First-principles data

## tungsten carbide (P-6m2), WC-type structure, under a constant hydrostatic tension of 2 GPa, in tension along [2-1-10], other stresses relaxed, stress and strain counted from the hydrostatic state
DFT (r2SCAN) results
true tensile stress (at 1% tensile strain): 6.12 GPa
true tensile stress (at 2.5% tensile strain): 14.6 GPa
true tensile stress (at 5% tensile strain): 26.8 GPa
true tensile stress (at 7.5% tensile strain): 37.4 GPa
true tensile stress (at 10% tensile strain): 46.3 GPa
true tensile stress (at 12.5% tensile strain): 53.2 GPa

## the reaction cyclo[CH(O)CH2CH2CHCHCH2CH2CH]* → cod* + O* on Pt(111), cod: 1,5-cyclooctadiene
harmonic transition-state theory on RPBE//rev-vdW-DF2 results
log10 of the forward rate constant in s⁻¹ (200 °C): 1.9
log10 of the forward rate constant in s⁻¹ (300 °C): 4.0
log10 of the forward rate constant in s⁻¹ (400 °C): 5.4
log10 of the backward rate constant in s⁻¹ (300 °C, per site at unit coverages): 1.7

## amorphous GaZnO_x (Ga/Zn = 2/1), Ga atom (bonded to 4 O at 1.82 to 1.88 Å) (the 2nd highest in coupling of 4 such), defect-free, quenched sample 3
LAK on r2SCAN geometries results
remark: such values missed their lab check; a learned potential made the glass; the sign means little, as η is near 1
quadrupole coupling C_Q of ⁷¹Ga: -13.1 MHz

## OCH3-functionalized α-cristobalite SiO2(101) (4.9 groups/nm²), surface C atom (bonded to 3 H, and to C of the adsorbate; 1.6 Å above the adsorbate-free surface's top heavy atom) beside reacted AlMe3 (split into C2H6Al (on O) and C2H6 (with CH3 from the slab, with no bond to the surface)), coverage 0.61 per nm²
PBEsol ΔSCF on r2SCAN+rVV10 geometries results
remark: its lab check passed, but had no case like this; other products may be lower
core-level C 1s binding energy (from the vacuum level of the adsorbate-free surface, calibrated to one measured line): 289.43 eV

## interstitial H near the interface of SiO2 on the polar faces of 4H-SiC (model 3), 1.2 Å into the amorphous SiO2 from interface 1, the Si face, (0001), of 4H-SiC against SiO2, bonded to 1 C at charge +1, bonded to 1 Si at charge -1
hybrid DFT (HSE06) results
remark: one site in one model; this method missed its lab check
transition level above valence band of amorphous SiO2 (0/-1): 5.28 eV
transition level below conduction band of amorphous SiO2 (0/-1): 2.19 eV

## amorphous InGaZnO_x (In/Ga/Zn molar ratio 3/1/1), O atom (neighbours Ga at 1.79 Å (which has 4 O), In at 2.06 Å (4 O), Zn at 2.08 Å (5 O); 3.28 Å from the defect) at an O vacancy holding one H (charge -1; as H on metal; the missing O was bonded to 3 In and 1 Ga; nearest metals Ga at 1.6 Å, In at 1.8 Å, In at 2.3 Å, In at 2.7 Å and In at 3.4 Å)
DFT (r2SCAN) results
remark: not checked against measurements; a learned potential made the glass; metals trap two of the electrons, and in HSE06 such forms are almost never as stable as charge +1; without the cell's charged background, about 0.2 eV higher per unit of positive charge; with the core hole its sign may differ
initial-state O 1s binding-energy shift (relative to its element's mean in the defect-free film): -0.20 eV
initial-state O 1s binding-energy shift (relative to the same atom without the defect): -0.42 eV

## amorphous InGaZnO4 surface model (OH coverage = 6.9 nm⁻²), band of the Ga-O stretch of OH bonded to Ga (the higher in wavenumber of 2 such; one mode per cell) at the reacting site before the step O-H* + MoO2Cl2 → O-MoO2Cl* + HCl, 1.2 nm² cell
rev-vdW-DF2 results
remark: one small patch, and a learned potential made the glass
mean length of the stretching bonds: 1.807 Å

## short-circuited Ru(0001)/Hf0.5Zr0.5O2(111)/Ru(0001) capacitor with a polar Pca2_1 film, 6 cation planes thick, ordered alloy, hcp Ru strained to fit the film, abrupt single-domain model, polarization counted from cubic fluorite, with Sc in place of all the outermost cations and 1/2 O removed for each outermost cation at its top interface, polarized away from the top interface
RPBE on r2SCAN+rVV10 geometries results
remark: not checked against measurements
shift of the top interface's electron barrier from the stoichiometric interface's: 0.35 eV

## magnesium solute at the Σ7 CSL symmetric tilt boundary (321)[-111] in fcc iridium, one solute atom per 0.83 nm²
RPBE results
remark: only its sign in r2SCAN was checked against measurements
Rice-Wang change in the work of separation per solute atom (negative if embrittling) (solute left where the cleavage finds it): -0.18 eV

## hydroxylated monoclinic HfO2(-111), with 2.3 terminal OH and 2.3 bridging OH per nm², surface Hf atom (bonded to 5 O, and to C of the adsorbate; 1.8 Å below the adsorbate-free surface's top heavy atom) beside intact adsorbed CF2, coverage 0.76 per nm²
r2SCAN on r2SCAN+rVV10 geometries results
remark: at best metastable, as a reacted form is lower; a bond of the surface opens
Bader charge of Hf (ground state): 2.57 e
Bader charge of Hf (with the core hole, counting its charge): 2.66 e

## ordered Hf0.5Zr0.5O2 (Pc), C–C defect pair (C_O–C_O), polar orthorhombic phase, Hf and Zr in alternate (001) planes, charge +1, spin 1/2, on the O site with 2 Hf and 2 Zr at a mean 2.19 Å and the O site with 2 Hf and 2 Zr at a mean 2.19 Å, about C1 symmetry, nucleus: O with 2 Hf at 2.11 to 2.24 Å and 2 Zr at 2.12 to 2.37 Å, 3.5 Å from the atom with the most spin
r2SCAN on HSE06 geometries results
remark: this charge is never the stable one
quadrupole coupling eQVzz/h of ¹⁷O: -1.23 MHz
net spin on the atom (in its Voronoi cell): 0.027 electrons

## vacant oxygen site near the boundary between amorphous SiO2 and the (-201) face of β-phase Ga2O3, 5.7 Å into the amorphous SiO2 from interface 1, at a site bonded to 2 Si
HISS results
remark: one site in one model; a metastable level in HSE06; the same calculation in HSE06 missed its lab check
transition level above valence band of β-Ga2O3 (+1/0): 1.50 eV

## gallium nitride, Mg–Fe defect pair (Mg_Ga–Fe_Ga), charge -1, Cs symmetry
DFT (r2SCAN) results
mean distance from Mg to 4 N neighbours (for the defect's Mg): 2.034 Å
net spin moment: 5 μB

## gallium arsenide, Fe at an interstitial site (Fe_i), net spin 4 μB at charge +2 and 3 μB at charge +1, in a metastable form at charge +2
DFT (r2SCAN) results
remark: one charge would lose its carrier to a band; from an extrapolated curve; such values missed their lab check
relaxation energy (charge +2, from the geometry of charge +1): 0.12 eV
Huang Rhys factor (charge +2, from the geometry of charge +1): 11

## AsGaIn≡As• defect near the interface of Al2O3 on As-ended In0.5Ga0.5As(001), 1.3 Å into the In0.5Ga0.5As from interface 1, the upper As-terminated (001) face of In0.5Ga0.5As against Al2O3, total charge 0, reaction: As• + NH3 → As-NH2 + H
DFT (r2SCAN) results
remark: one path at one site in one model; the released atom ends up bonded, not free; an end point may not be fully relaxed; may include a change elsewhere in the stack; more than one step, with one saddle converged; not checked against measurements
forward barrier: 3.02 eV

## hydroxylated monoclinic ZrO2(-111), with 4.5 bridging OH per nm², surface Zr atom (bonded to 6 O, and to Cl of the adsorbate; 1.6 Å below the adsorbate-free surface's top heavy atom; one of 2 alike) beside the adsorbed product of the step O-H* + TiCl4 → O-TiCl3* + HCl, coverage 0.75 per nm²
r2SCAN+rVV10 results
remark: the product may have lower forms
shortest bond length Zr-O: 2.04 Å
longest bond length Zr-O: 2.30 Å
bond length Zr-Cl (to the adsorbate): 2.76 Å

## O diffusion in the fcc Au matrix, away from grain boundaries
DFT (r2SCAN) results
remark: this method missed its lab check
activation energy including any defect formation: 0.57 eV

## molybdenum disilicide (I4/mmm), decohesion at a (001) layer of antimony atoms substituting for silicon, C11b structure, 2.44 Sb per nm² or 1 per 4 primitive cells of the plane, neutral cell, cut between atomic planes 1.33 Å apart, with Si outermost on both sides, with Sb on the relaxed surface after cleaving
DFT (r2SCAN) results
Bader charge of Sb: 0.01 e
shortest Sb-Mo distance: 2.905 Å
height of Sb above the outermost host atom: 0.57 Å

## CoSi2/Al0.86B0.14N/CoSi2 stack in short circuit ((0001)-oriented wurtzite film, Si-terminated (111) electrodes), 8 cation planes thick, ordered alloy with zigzag chains of the rarer cation, fluorite-type CoSi2 strained to fit the film, abrupt single-domain model
LDA on r2SCAN+rVV10 geometries results
remark: not checked against measurements; the electrode is strained by up to 7.1%; an electrode reconstructed
out-of-plane electric field in the film (negative if it opposes the polarization): 1.3 MV/cm

## pristine In0.5Ga0.5As (110) facet, C atom (bonded to 3 H and O) of intact adsorbed MeOH, coverage 0.69 per nm²
PBEsol ΔSCF on r2SCAN+rVV10 geometries results
remark: not checked against measurements; the alloy is an ordered stand-in; less sure, as electrons probably drifted into a level that the hole pulls down
core-level C 1s binding-energy shift (relative to C bonded to 3 H and O in gaseous MeOH): -0.98 eV

## bare (0001)-oriented cobalt surface, C atom (bonded to 2 H and 2 C; one of 2 alike) of intact adsorbed BuOH, coverage 1.19 per nm²
PBEsol ΔSCF on r2SCAN+rVV10 geometries results
remark: not checked against measurements; the hole is probably overscreened in this small cell
core-level C 1s binding-energy shift (relative to C bonded to 2 H and 2 C in gaseous BuOH, a mean over 2 such atoms, after adding the adsorbate-free surface's work function): -0.50 eV

## amorphous InGaZnO_x (In/Ga/Zn molar ratio 2/1/3), O atom (bonded to 1 In and 3 Zn; 3.45 Å from the defect) at interstitial H (charge +1; as a hydroxyl; nearest metals Ga at 2.4 Å, In at 2.5 Å, Zn at 2.6 Å, Zn at 2.7 Å and In at 3.2 Å)
HSE06 on r2SCAN geometries results
remark: such values missed their lab check; a learned potential made the glass; includes a lasting rearrangement of the glass
quadrupole coupling C_Q of ¹⁷O: 3.04 MHz

## aqueous cleavage of the Si-N bond of Si(OPO(OH)2)(OH)2-NHSiH3 (a cluster model of nitride in phosphoric acid) by HF with H3PO4, 3 further explicit waters, etchant at 1 mol/L, its parts already together, associative path
PBE0-D3(BJ)/SMD//B3LYP-D4 results
remark: this method missed its lab check
Gibbs energy of the reactant complex relative to the separated reactants (25 °C): -14.6 kJ/mol
Gibbs energy of the first transition state relative to the separated reactants (Si-O forms, 25 °C): 15.9 kJ/mol
Gibbs energy of the first intermediate relative to the separated reactants (adduct, 25 °C): -19.7 kJ/mol
Gibbs energy of the second transition state relative to the separated reactants (Si-F forms and H transfer, 25 °C): 12.7 kJ/mol
Gibbs energy of the second intermediate relative to the separated reactants (adduct, 25 °C): -43.8 kJ/mol
Gibbs energy of the third transition state relative to the separated reactants (Si-O breaks, 25 °C): 3.6 kJ/mol

## interstitial O atom in the vicinity of the a-Al2O3/a-SiO2 interface, 2.0 Å into the amorphous Al2O3 from interface 1, bonded to 3 Al at charge +2, bonded to 4 Al at charge -2
DFT (r2SCAN) results
remark: one site in one model; shallow levels aren't counted; includes a wider rearrangement of the stack; the defect moves or rebonds away from this site
stable charge with the Fermi level at the VBM of amorphous Al2O3: 1 e
stable charge with the Fermi level at the CBM of amorphous Al2O3: -2 e

## oxygen vacancy near the interface of silicon (001) with SiO2, 0.0 Å into the Si from interface 1, total charge 0, reaction: Si-Si + NH3 → Si-NH2 + H-Si
RPBE results
remark: one path at one site in one model; the bonds that change differ from those named; may include a change elsewhere in the stack; not checked against measurements
energy of the initial state relative to the neutral site alone and NH3 in the gas: 0.50 eV
energy of the final state relative to the neutral site alone and NH3 in the gas: 1.26 eV

## bare SnO2(110) in the rutile structure, ordered monolayer of the thiol C11H25NS (R-SH → RS* + H*, R = 11-aminoundecyl, H* on a surface anion), 4.66 molecules per nm², 2 per cell
BEEF-vdW on rev-vdW-DF2 geometries results
remark: this kind of calculation missed its lab check; sensitive to the slab's thickness; such changes were mostly too negative; may be far off, as the layer closes the slab's gap
change in work function on coating (the step in the vacuum level, with no band bending): -2.61 eV

## AlH3(N(CH3)3) adsorbed on Al/Co-terminated CoAl(110) precovered with 14.3 Al per nm², 0.91 nm² cell
RPBE//rev-vdW-DF2 results
remark: the same calculation in rev-vdW-DF2 missed its lab check on clean surfaces
adsorption energy (negative if bound): -0.99 eV

## zinc-blende GaSb (F-43m), interstitial Al, charge +1
DFT (r2SCAN) results
distance from Al to Ga (the 4 nearest Ga): 2.79 Å
stretching force constant between Al and Ga (the 4 nearest Ga): 2.2 eV/Å²
distance from Al to Sb (the 6 nearest Sb): 3.10 Å
stretching force constant between Al and Sb (the 6 nearest Sb): 1.1 eV/Å²

## WSi2 (I4/mmm), interstitial F, under 1 bar of F2, if no compound forms
PBEsol on rescaled r2SCAN geometries results
remark: not checked against measurements
log10 of the solubility in F atoms per host atom (100 °C): -44.0
log10 of the solubility in F atoms per host atom (400 °C): -26.2
log10 of the solubility in F atoms per host atom (800 °C): -17.8

## amorphous InZnO_x (In/Zn = 2/1), O atom (bonded to 3 In and 1 Zn; 2.61 Å from the defect) at interstitial H (charge -1; as H on metal; nearest metals Zn at 1.7 Å, In at 2.1 Å, In at 2.2 Å, In at 3.0 Å and In at 3.0 Å)
DFT (r2SCAN) results
remark: not checked against measurements; a learned potential made the glass; usually not the lowest form at this charge; without the cell's charged background, about 0.2 eV higher per unit of positive charge; with the core hole its sign may differ
initial-state O 1s binding-energy shift (relative to its element's mean in the defect-free film): -0.03 eV
initial-state O 1s binding-energy shift (relative to the same atom without the defect): 0.01 eV

## amorphous InGaO_x (In/Ga = 1/5), O atom (bonded to 3 Ga; 2.82 Å from the defect) at an O vacancy (charge +2; the missing O was bonded to 1 In and 2 Ga; nearest metals In at 1.9 Å, Ga at 2.0 Å, Ga at 2.6 Å, Ga at 2.7 Å and In at 3.3 Å)
DFT (r2SCAN) results
remark: such values missed their lab check; a learned potential made the glass; includes a lasting rearrangement of the glass
quadrupole coupling C_Q of ¹⁷O: 5.37 MHz
field-gradient asymmetry η: 0.54

## hafnium diboride (P6/mmm), vacancy-mediated Fe diffusion, on Hf's site, paired with a vacancy of Hf, rich limits set by the pure elements or spontaneous vacancies, ignoring other compounds
RPBE on r2SCAN geometries results
remark: the same calculation in r2SCAN missed its lab check; may not be converged with the cell's size; an upper bound; diffusion in real samples may be far faster
activation energy of diffusion with equilibrium vacancies (Hf-rich): 9.16 eV
activation energy of diffusion with equilibrium vacancies (B-rich): 6.23 eV